[optB88-vdW] CuPd2Mg (space group No. 123), Pt on the Pd site, 1-in-16 replacement (remark: doubtful: it includes the strain energy of another functional's geometry): energy of substitution = -0.19 eV